First-principles data

With RPBE//r²SCAN+rVV10, we obtain for (dimethylamino)dimethyl(octyl)silane adsorbed on bare tungsten(110) (1.48 nm² cell) (remark: not checked against measurements; crowded by its periodic images) a molecular adsorption energy (negative if bound) of 0.93 eV.
With optB88-vdW//r²SCAN+rVV10, we obtain for trimethylamine adsorbed on amorphous Si3N4 surface with 4.3 NH2 nm⁻² and 4.3 NH nm⁻² (1.16 nm² cell) (remark: not checked against measurements; one patch of a glass that a learned potential made; the slab has a lower form) a molecular adsorption energy (negative if bound) of -0.65 eV.
Calculations on MoCl5 adsorbed on a full inhibitor layer of hexafluoroacetylacetone (enol) (bound by Hhfac + OH* → C5HO2F6* + H2O; 2.7 per nm²) on amorphous Al2O3 with 7.2×10¹⁴ OH/cm² (1.11 nm² cell) with r²SCAN+rVV10 (remark: not checked against measurements; one patch of a glass that a learned potential made; the slab has a lower form) yield a molecular adsorption energy (negative if bound) of -0.50 eV.
Calculations on bis(ethylcyclopentadienyl)ruthenium adsorbed on a full inhibitor layer of 1,3-dimethylimidazol-2-ylidene (bound by IMe + H* → C5H9N2*; 0.7 per nm²) on amorphous SiO2 with 4.1×10¹⁴ OH/cm² (1.45 nm² cell) with rev-vdW-DF2//r²SCAN+rVV10 (remark: not checked against measurements; one patch of a glass that a learned potential made; the slab has a lower form) yield a molecular adsorption energy (negative if bound) of -0.89 eV.
Calculations on CF3C2H4SH adsorbed on bare ruthenium(0001) (1.01 nm² cell) with r²SCAN+rVV10 yield a molecular adsorption energy (negative if bound) of -1.94 eV.
With HSE06-D3(BJ)//r²SCAN+rVV10, we obtain for H2O adsorbed on a full inhibitor layer of acetic acid (bound by AcOH + OH* → C2H3O2* + H2O; 5.6 per nm²) on native copper oxide modeled as Cu2O(100) with 5.6 bridging OH nm⁻² (1.43 nm² cell) (remark: r2SCAN+rVV10 missed its lab check on layers' densities and losses; the reference surface relaxed to a lower form) a molecular adsorption energy (negative if bound) of -0.28 eV.
Calculations on tetrakis(dimethylamido)hafnium adsorbed on bare (001) face of TiSi2 in the C54 structure (Strukturbericht notation) (1.57 nm² cell) with optB88-vdW//r²SCAN+rVV10 (remark: not checked against measurements; the slab has a lower form) yield a molecular adsorption energy (negative if bound) of -3.33 eV.
Calculations on MoO2Cl2 adsorbed on a full inhibitor layer of acetic acid (bound by AcOH + OH* → C2H3O2* + H2O; 3.4 per nm²), less one molecule per cell, on amorphous WO3 with 4.1 OH per nm² (a model of tungsten's native oxide) (1.46 nm² cell) with optB88-vdW//r²SCAN+rVV10 (remark: not checked against measurements; one patch of a glass that a learned potential made) yield a molecular adsorption energy (negative if bound) of -0.84 eV.
Calculations on bis(acetylacetonato)dioxomolybdenum adsorbed on a full inhibitor layer of aniline (bound by aniline → C6H6N* + ½ H2; 2.6 per nm²) on bare molybdenum(110) (1.54 nm² cell) with rev-vdW-DF2//r²SCAN+rVV10 (remark: not checked against measurements) yield a molecular adsorption energy (negative if bound) of -1.03 eV.
With rev-vdW-DF2//r²SCAN+rVV10, we obtain for (cyclopentadienyl)tris(dimethylamido)hafnium adsorbed on a full inhibitor layer of HCOOH (bound by HCOOH + OH* → CHO2* + H2O; 6.7 per nm²), less one molecule per cell, on amorphous HfO2 with 6.7 OH per nm² (1.19 nm² cell) (remark: not checked against measurements; one patch of a glass that a learned potential made) a molecular adsorption energy (negative if bound) of -0.84 eV.
Calculations on bis(cyclopentadienyl)ruthenium adsorbed on a full inhibitor layer of ethanol (bound by EtOH → C2H5O* + ½ H2; 4.7 per nm²), less one molecule per cell, on bare copper(111) (1.48 nm² cell) with r²SCAN+rVV10 (remark: not checked against measurements) yield a molecular adsorption energy (negative if bound) of -0.72 eV.
With rev-vdW-DF2//r²SCAN+rVV10, we obtain for bis(cyclopentadienyl)ruthenium adsorbed on a full inhibitor layer of bis(dimethylamino)dimethylsilane (bound by SiMe2(NMe2)2 → SiC4H12N* + C2H6N*; 1.1 per nm²) on bare TiN(100) surface (1.78 nm² cell) (remark: not checked against measurements; its electronic state is in doubt) a molecular adsorption energy (negative if bound) of -0.53 eV.
With r²SCAN+rVV10, we obtain for tetrakis(dimethylamido)hafnium adsorbed on a full inhibitor layer of (dimethylamino)trimethylsilane (bound by SiMe3(NMe2) + H* → SiC3H9* + C2H7N; 3.4 per nm²), less one molecule per cell, on amorphous InGaZnO4 with 6.9×10¹⁴ OH/cm² (1.16 nm² cell) (remark: not checked against measurements; one patch of a glass that a learned potential made; the slab has a lower form) a molecular adsorption energy (negative if bound) of -0.80 eV.